Simulation summary

Mg2TeSe (Pmc21) by DFT-r2SCAN => mass per unit volume 3.560 g/cc, average nearest-neighbor distance 2.632 angstrom, Te–neighbour distance averaged over the 4 closest atoms 2.782 angstrom, Se–neighbour distance averaged over the 4 closest atoms 2.592 angstrom
Cd3 In6 O12 Sr1 Te1 (#160) by DFT-r2SCAN => mass per unit volume 4.966 g/cc, average nearest-neighbor distance 2.112 angstrom, unit cell dimension a 13.91 angstrom, unit-cell parameter c 8.586 angstrom, Sr–neighbour distance averaged over the 3 closest atoms 2.358 angstrom, Cd–neighbour distance averaged over the 3 closest atoms 2.201 angstrom
TiMo₂V intermetallic (#216) by DFT-r2SCAN => mass per unit volume 7.997 g/cc, average nearest-neighbor distance 2.696 angstrom, unit cell dimension a 6.227 angstrom, average distance from the Mo site to its 8 nearest neighbors 2.696 angstrom
Ge3 Sn1 (#156) by DFT-r2SCAN => mass per unit volume 5.412 g/cc, average nearest-neighbor distance 2.515 angstrom, unit cell dimension a 4.162 angstrom, unit-cell parameter c 6.884 angstrom, average distance from the Sn site to its 4 nearest neighbors 2.609 angstrom
I1 O4 Y3 (#123) by DFT-r2SCAN => mass per unit volume 5.267 g/cc, average nearest-neighbor distance 2.380 angstrom, unit cell dimension a 3.942 angstrom, unit-cell parameter c 9.285 angstrom, average first-shell bond length around the Y site 2.282 angstrom
CaYAgGa intermetallic (#216) by DFT-r2SCAN => mass per unit volume 5.358 g/cc, average nearest-neighbor distance 3.137 angstrom, unit cell dimension a 7.244 angstrom, average distance from the Ga site to its 8 nearest neighbors 3.137 angstrom
BaPdO3 (P6322) by DFT-r2SCAN => mass per unit volume 5.675 g/cc, average nearest-neighbor distance 2.152 angstrom, unit cell dimension a 6.023 angstrom, unit-cell parameter c 5.435 angstrom, average distance from the Ba site to its 6 nearest neighbors 2.677 angstrom
TaMoPd10 (C2/m) by DFT-r2SCAN => mass per unit volume 12.35 g/cc, average nearest-neighbor distance 2.711 angstrom, unit cell dimension a 7.885 angstrom, lattice constant b 7.869 angstrom, unit-cell parameter c 6.137 angstrom, β (conventional cell) 108.7 deg
PtCu₂Al intermetallic (#123) by DFT-r2SCAN => mass per unit volume 11.16 g/cc, average nearest-neighbor distance 2.597 angstrom, unit cell dimension a 3.672 angstrom, unit-cell parameter c 3.851 angstrom, average distance from the Cu site to its 13 nearest neighbors 2.719 angstrom
Ag2 Al1 Ga1 S2 Te2 (#1) by DFT-r2SCAN => mass per unit volume 5.105 g/cc, average nearest-neighbor distance 2.436 angstrom, unit cell dimension a 6.058 angstrom, lattice constant b 6.063 angstrom, unit-cell parameter c 6.892 angstrom, Al–neighbour distance averaged over the 2 closest atoms 2.278 angstrom
Pd₃CuZn₂ intermetallic (#123) by DFT-r2SCAN => mass per unit volume 10.42 g/cc, average nearest-neighbor distance 2.598 angstrom, unit cell dimension a 3.039 angstrom, unit-cell parameter c 8.863 angstrom, average distance from the Zn site to its 9 nearest neighbors 2.644 angstrom
Mg₆Pd₂Al intermetallic (#164) by DFT-r2SCAN => mass per unit volume 3.954 g/cc, average nearest-neighbor distance 2.769 angstrom, unit cell dimension a 4.650 angstrom, unit-cell parameter c 8.647 angstrom, average distance from the Al site to its 8 nearest neighbors 2.806 angstrom
Ge1 O2 (#164) by r²SCAN+D3(BJ) => mass per unit volume 5.336 g/cc, average nearest-neighbor distance 1.908 angstrom, unit cell dimension a 2.860 angstrom, unit-cell parameter c 4.596 angstrom, average distance from the Ge site to its 6 nearest neighbors 1.908 angstrom [lab value: Ge1 O2 (amorphous): density = 3.67 g/cm³]
TiAgCuSn intermetallic (#216) by DFT-r2SCAN => mass per unit volume 8.352 g/cc, average nearest-neighbor distance 2.795 angstrom, unit cell dimension a 6.454 angstrom, average distance from the Ag site to its 8 nearest neighbors 2.795 angstrom
ZrTi₂Si₂ (zirconium titanium silicide) (#127) by DFT-r2SCAN => mass per unit volume 4.958 g/cc, average nearest-neighbor distance 2.565 angstrom, unit cell dimension a 6.935 angstrom, unit-cell parameter c 3.386 angstrom, average distance from the Ti site to its 6 nearest neighbors 2.661 angstrom
Ca₄TaNbP₆ (calcium tantalum niobium phosphide) (#5) by DFT-r2SCAN => mass per unit volume 3.317 g/cc, average nearest-neighbor distance 2.544 angstrom, unit cell dimension a 12.15 angstrom, lattice constant b 8.093 angstrom, unit-cell parameter c 6.995 angstrom, β (conventional cell) 115.5 deg
PbWO₄ (lead tungsten oxide) (#63) by DFT-r2SCAN => mass per unit volume 9.053 g/cc, average nearest-neighbor distance 1.995 angstrom, unit cell dimension a 3.878 angstrom, lattice constant b 14.81 angstrom, unit-cell parameter c 5.813 angstrom, minimum nearest-neighbour distance for W 1.873 angstrom [lab value: PbWO4 (stolzite, tetragonal, I41/a): density = 8.411 g/cm³ (X-ray)]
MnS₂ (manganese sulfide) (#166) by rVV10 => mass per unit volume 3.527 g/cc, average nearest-neighbor distance 2.355 angstrom, unit cell dimension a 3.368 angstrom, unit-cell parameter c 17.12 angstrom, average distance from the Mn site to its 6 nearest neighbors 2.355 angstrom [lab value: MnS2 (hauerite, Pa-3): density = 3.46 g/cm³ (specific gravity)]
Br1 Cu2 I5 Te1 (#1) by r²SCAN+D3(BJ) => mass per unit volume 5.237 g/cc, average nearest-neighbor distance 2.502 angstrom, unit cell dimension a 7.169 angstrom, lattice constant b 7.213 angstrom, unit-cell parameter c 7.948 angstrom, avg. NN distance (Br) 2.347 angstrom
Ag2 Bi2 O2 S1 Se1 (#99) by r²SCAN+rVV10 => mass per unit volume 8.884 g/cc, average nearest-neighbor distance 2.511 angstrom, unit cell dimension a 3.951 angstrom, unit-cell parameter c 9.300 angstrom, average distance from the Ag site to its 8 nearest neighbors 2.757 angstrom
TiTeSe (Cm) by r²SCAN+D3(BJ) => mass per unit volume 5.696 g/cc, average nearest-neighbor distance 2.603 angstrom, unit cell dimension a 6.321 angstrom, lattice constant b 10.96 angstrom, unit-cell parameter c 6.429 angstrom, β (conventional cell) 91.43 deg [lab value: TiTeSe (CdI2 type, P-3m1): density = 5.79 g/cm³ (X-ray diffraction)]
Ge3 Mo8 Si1 (#89) by DFT-r2SCAN => mass per unit volume 9.306 g/cc, average nearest-neighbor distance 2.547 angstrom, unit cell dimension a 6.005 angstrom, unit-cell parameter c 5.016 angstrom, Si–neighbour distance averaged over the 10 closest atoms 2.565 angstrom, Ge–neighbour distance averaged over the 10 closest atoms 2.592 angstrom
Hf1 S1 Se1 (#62) by DFT-r2SCAN => mass per unit volume 7.460 g/cc, average nearest-neighbor distance 2.631 angstrom, unit cell dimension a 9.767 angstrom, lattice constant b 3.898 angstrom, unit-cell parameter c 6.771 angstrom, average distance from the Hf site to its 7 nearest neighbors 2.680 angstrom
Na2YSbTe4 (P2/m) by DFT-r2SCAN => mass per unit volume 5.000 g/cc, average nearest-neighbor distance 3.128 angstrom, unit cell dimension a 7.695 angstrom, lattice constant b 4.417 angstrom, unit-cell parameter c 7.914 angstrom, β (conventional cell) 108.7 deg